The (0001) facet of Bi3SnIn4Ni6 in R3m (slab: large) was studied in learned potential, on a structure that it relaxed and DFT didn't, where its MLIP adsorption energy of C (MLIP-relaxed structure, no DFT relaxation) equals 3.42 eV, its CH3 adsorption energy from a machine learning potential (structure relaxed with that potential, not DFT) equals 0.70 eV and its adsorption energy difference (C minus CH3) from a machine-learning interatomic potential at its own optimized geometry without DFT reoptimization equals 2.72 eV.
Within r2SCAN, an oxygen interstitial defect (O_i) in Nb6SbTe in Pm-3 is found to have a change in total magnetic moment of the cell on adding one O atom of 0.00 Bohr magnetons.
A hydrogen interstitial defect (H_i) in AlGaBe2SbAsTe2 in P2_1 was studied in the study of a defect (r²SCAN+rVV10, against HSE06's band edges), where its mid-gap defect formation energy in the most favourable chemical-potential limit equals 1.40 eV.
Within r²SCAN+rVV10, against HSE06's band edges, a hydrogen interstitial defect (H_i) in BSe (boron monoselenide) in P6_3/mmc (remark: relaxed again to a c axis 12% shorter than its try's) is found to have a donor transition level below the conduction band minimum of 1.38 eV, an acceptor ionization energy ΔE_A from the valence band edge of 1.11 eV, a depth of the defect's deepest level from the nearer band edge of 1.11 eV and a H⁺ interstitial formation energy at the valence band edge of 1.31 eV.
Pr5InAs4 in Cmcm was studied in r²SCAN+rVV10 (remark: 4f moments left out), where its magnetic moment equals 0.0 μ_B/atom.
Within rev-vdW-DF2, CdIBr in Pmmn is found to have a density of 4.80 g/cc and a signed distance to the hull of all other phases (positive above) of 41 meV/atom.
The (121) facet of Os5Nd4BaSi15 in I4 was studied in r2SCAN, where its surface energy γ equals 1.4 J m⁻².
Within r²SCAN+rVV10, for its lowest face, Na2Y2Hg3 in I4/mmm is found to have an E_surf of 0.24 J m⁻² and a work function of 2.59 eV.
Within r²SCAN+U, VAl3O6 in C2 is found to have a maximum magnetic moment on an individual atom of 1.49 Bohr magnetons, a μ_0M of 0.00 T and an energy gain of the FM state over the most stable alternative spin configuration of -41 meV per magnetic atom.
CdLiTeBr in Pmn2_1 was studied in r2SCAN, where its density equals 4.34 g/cc, its signed distance to the hull of all other phases (positive above) equals 84 meV/atom and its atomisation energy per atom equals 2.63 eV/atom.
Within r2SCAN, PtNiFe in Imm2 is found to have a theoretical band gap of 0.0 eV.
Within r2SCAN, the (11-20) facet of NdBa2SbO6 in R-3 is found to have a surface energy γ of 1.1 J m⁻².